| crystal | space group | system | measured | functional | remark | static ε_r |
|---|---|---|---|---|---|---|
| InAlN2 | P3m1 | - | - | GGA-PBEsol | doubtful | 11.0 |
| cubic diamond (C) | - | under biaxial strain of +1% in the (001) plane | unstrained C (diamond, Fd-3m): static permittivity 5.66 (single crystal, at 1 kHz) | PBEsol+D3(BJ) | - | 5.9 |